[ωB97M-V//r2SCAN+rVV10] bulk ZnF2 (P42/mnm), etch reaction ZnF2(s) + CH3OH(g) → ZnF(OCH3)(g) + HF(g) (remark: only r2SCAN+rVV10 has a lab check's verdict): overall reaction energy, normalised to the number of atoms removed = 3.11 eV
[r2SCAN+rVV10] fluorinated wurtzite ZnO(10-10) with 11.9 F/nm², reaction Zn* + 2 F* + 2 pyridine(g) → Zn vacancy + ZnF2(py)2(g) (py = pyridine) at a top Zn atom (originally bonded to 4 F and 1 O), 1.34 nm² cell (remark: not checked against measurements; the surface is metastable, as it has a lower form): overall reaction energy, normalised to the number of atoms removed = 0.57 eV
[RPBE//r2SCAN+rVV10] bare bixbyite In2O3(111), reaction In* + 3 HCl(g) + 2 PMe3(g) → In vacancy holding 3 H + InCl3(PMe3)2(g) at a top In atom (originally bonded to 5 O), 1.78 nm² cell (remark: not checked against measurements): overall reaction energy, normalised to the number of atoms removed = -3.10 eV
[RPBE//r2SCAN+rVV10] (-111)-oriented β-ZrF4 surface, reaction Zr* + 4 F* + 3 SiCl4(g) → Zr vacancy + ZrFCl3(g) + 3 SiFCl3(g) at a top Zr atom (originally bonded to 6 F), 1.80 nm² cell (remark: r2SCAN+rVV10 missed its lab check on which materials etch): overall reaction energy, normalised to the number of atoms removed = -0.14 eV
[rev-vdW-DF2//r2SCAN+rVV10] CoCl2 (10-14), reaction Co* + 2 Cl* + HI(g) → Co vacancy + CoClI(g) + HCl(g) at a top Co atom (originally bonded to 5 Cl), 1.49 nm² cell (remark: r2SCAN+rVV10 missed its lab check on which materials etch): overall reaction energy, normalised to the number of atoms removed = 1.92 eV
[r2SCAN+rVV10] SnF4 (001), reaction Sn* + 4 F* + 4 Hacac(g) → Sn vacancy + Sn(acac)4(g) + 4 HF(g) at a top Sn atom (originally bonded to 6 F), 1.65 nm² cell (remark: this method missed its lab check on which materials etch): overall reaction energy, normalised to the number of atoms removed = 4.79 eV
[RPBE//r2SCAN+rVV10] amorphous HfO2 with 6.7 F per nm², reaction Hf* + 4 F* + 4 Ga(NMe2)3(g) → Hf vacancy + Hf(NMe2)4(g) + 4 GaF(NMe2)2(g) at a top Hf atom (originally bonded to 5 F and 1 O), 1.19 nm² cell (remark: r2SCAN+rVV10 missed its lab check on which materials etch; one patch of a glass that a learned potential made; the surface is metastable, as it has a lower form): overall reaction energy, normalised to the number of atoms removed = 3.08 eV
[RPBE//r2SCAN+rVV10] bulk La2O3 (P-3m1), etch reaction 1/2 La2O3(s) + 3 HCl(g) + 2 PMe3(g) → LaCl3(PMe3)2(g) + 1.5 H2O(g) (remark: only r2SCAN+rVV10 has a lab check's verdict; the last uptake includes an O atom's return to its site): overall reaction energy, normalised to the number of atoms removed = -1.99 eV
[ωB97M-V//r2SCAN+rVV10] fivefold site on the (100) surface of ScF3, reaction Sc* + 3 F* + CH4(g) → Sc vacancy + ScF2(CH3)(g) + HF(g) at a top Sc atom (originally bonded to 5 F), 1.62 nm² cell (remark: r2SCAN+rVV10 missed its lab check on which materials etch; the vacancy's form may be peculiar to r2SCAN+rVV10): overall reaction energy, normalised to the number of atoms removed = 8.02 eV
[rev-vdW-DF2//r2SCAN+rVV10] (100)-oriented β-ZrF4 surface, reaction Zr* + 4 F* + 3 SiCl4(g) → Zr vacancy + ZrFCl3(g) + 3 SiFCl3(g) at a top Zr atom (originally bonded to 6 F), 1.54 nm² cell (remark: r2SCAN+rVV10 missed its lab check on which materials etch): overall reaction energy, normalised to the number of atoms removed = 1.80 eV
[rev-vdW-DF2//r2SCAN+rVV10] (0001) surface of fluorinated α-Al2O3, 15.3 F atoms/nm², reaction Al* + 3 F* + 2 Hacac(g) → Al vacancy + AlF(acac)2(g) + 2 HF(g) at a top Al atom (originally bonded to 3 O and 3 F), 1.37 nm² cell (remark: r2SCAN+rVV10 missed its lab check on which materials etch): overall reaction energy, normalised to the number of atoms removed = 3.14 eV
[RPBE//r2SCAN+rVV10] bulk HfF4 (C2/c), etch reaction HfF4(s) + 2 CH3SH(g) → HfF2(SCH3)2(g) + 2 HF(g) (remark: only r2SCAN+rVV10 has a lab check's verdict): overall reaction energy, normalised to the number of atoms removed = 2.47 eV
[HSE06-D3(BJ)//r2SCAN+rVV10] fivefold site on the (01-12) surface of GaF3, reaction Ga* + 3 F* + Hhfac(g) → Ga vacancy + GaF2(hfac)(g) + HF(g) at a top Ga atom (originally bonded to 5 F), 2.01 nm² cell (remark: r2SCAN+rVV10 missed its lab check on which materials etch): overall reaction energy, normalised to the number of atoms removed = 3.41 eV
[r2SCAN+rVV10] clean TiO2(110) (rutile), reaction Ti* + 4 Hacac(g) → Ti vacancy holding 4 H + Ti(acac)4(g) at a top Ti atom (originally bonded to 5 O), 1.15 nm² cell (remark: this method missed its lab check on which materials etch; sensitive to the slab's thickness): overall reaction energy, normalised to the number of atoms removed = -1.18 eV
[r2SCAN+rVV10] a-AlOF, reaction Al* + 3 F* + CH4(g) → Al vacancy + AlF2(CH3)(g) + HF(g) at a top Al atom (originally bonded to 4 F and 2 O), in a rebuilt form of the surface, 1.39 nm² cell (remark: this method missed its lab check on which materials etch; one site of one small amorphous model): overall reaction energy, normalised to the number of atoms removed = 7.35 eV
[ωB97M-V//r2SCAN+rVV10] a-AlF3, reaction Al* + 3 F* + 3 H(Me2amd)(g) → Al vacancy + Al(Me2amd)3(g) + 3 HF(g) (Me2amd = N,N'-dimethylacetamidinate) at a top Al atom (originally bonded to 5 F), 1.39 nm² cell (remark: r2SCAN+rVV10 missed its lab check on which materials etch; one site of one small amorphous model): overall reaction energy, normalised to the number of atoms removed = 5.14 eV
[ωB97M-V//r2SCAN+rVV10] InF3(01-12), reaction In* + 3 F* + 2 C2H6(g) → In vacancy + InF(C2H5)2(g) + 2 HF(g) at a top In atom (originally bonded to 6 F), 1.17 nm² cell (remark: r2SCAN+rVV10 missed its lab check on which materials etch): overall reaction energy, normalised to the number of atoms removed = 6.23 eV
[rev-vdW-DF2//r2SCAN+rVV10] LaF3 (0001), reaction La* + 3 F* + Zn(C2H5)2(g) → La vacancy + LaF2(C2H5)(g) + ZnF(C2H5)(g) at a top La atom (originally bonded to 9 F), 1.33 nm² cell (remark: r2SCAN+rVV10 missed its lab check on which materials etch): overall reaction energy, normalised to the number of atoms removed = 6.80 eV
[HSE06-D3(BJ)//r2SCAN+rVV10] MgCl2(10-14), reaction Mg* + 2 Cl* + 2 CH4(g) → Mg vacancy + Mg(CH3)2(g) + 2 HCl(g) at a top Mg atom (originally bonded to 5 Cl), 1.56 nm² cell (remark: r2SCAN+rVV10 missed its lab check on which materials etch): overall reaction energy, normalised to the number of atoms removed = 8.02 eV
[r2SCAN+rVV10] CdF2 (111), reaction Cd* + 2 F* + Hhfac(g) → Cd vacancy + CdF(hfac)(g) + HF(g) at a top Cd atom (originally bonded to 7 F), 1.50 nm² cell (remark: this method missed its lab check on which materials etch): overall reaction energy, normalised to the number of atoms removed = 4.33 eV
[RPBE//r2SCAN+rVV10] bulk solid phase of MgF2 (P42/mnm), etch reaction MgF2(s) + 2 HNMe2(g) → Mg(NMe2)2(g) + 2 HF(g) (remark: only r2SCAN+rVV10 has a lab check's verdict): overall reaction energy, normalised to the number of atoms removed = 5.92 eV
[RPBE//r2SCAN+rVV10] YF3 (010), reaction Y* + 3 F* + 2 Al(CH3)3(g) → Y vacancy + YF(CH3)2(g) + 2 AlF(CH3)2(g) at a top Y atom (originally bonded to 8 F), 1.66 nm² cell (remark: r2SCAN+rVV10 missed its lab check on which materials etch): overall reaction energy, normalised to the number of atoms removed = 4.72 eV
[rev-vdW-DF2//r2SCAN+rVV10] Mo(110) with an adatom, reaction Mo* + Hacac(g) → Mo(acac)(g) + 0.5 H2(g) at the added Mo atom (originally bonded to 4 Mo), 1.75 nm² cell (remark: not checked against measurements; another spin state is close in energy): overall reaction energy, normalised to the number of atoms removed = 4.15 eV
[RPBE//r2SCAN+rVV10] fluorinated β-Ga2O3(010), θ(F) = 11.6 nm⁻², reaction Ga* + 3 F* + 2 HBr(g) → Ga vacancy + GaFBr2(g) + 2 HF(g) at a top Ga atom (originally bonded to 3 F and 2 O), 1.37 nm² cell (remark: r2SCAN+rVV10 missed its lab check on which materials etch; the surface is metastable, as it has a lower form): overall reaction energy, normalised to the number of atoms removed = 1.16 eV
[RPBE//r2SCAN+rVV10] bulk solid phase of FeCl2 (C2/m), etch reaction FeCl2(s) + 2 Hacac(g) → Fe(acac)2(g) + 2 HCl(g) (remark: only r2SCAN+rVV10 has a lab check's verdict): overall reaction energy, normalised to the number of atoms removed = 0.59 eV
[RPBE//r2SCAN+rVV10] fluorinated monoclinic HfO2(-111), with 18.3 F per nm², reaction Hf* + 4 F* + 4 SiCl4(g) → Hf vacancy + HfCl4(g) + 4 SiFCl3(g) at a top Hf atom (originally bonded to already come out onto the surface, 6.3 Å from its site, and has 6 F), in a rebuilt form of the surface, 1.31 nm² cell (remark: r2SCAN+rVV10 missed its lab check on which materials etch; the surface has many rebuilt forms, and lower ones may exist; the surface is metastable, as it has a lower form): overall reaction energy, normalised to the number of atoms removed = 0.09 eV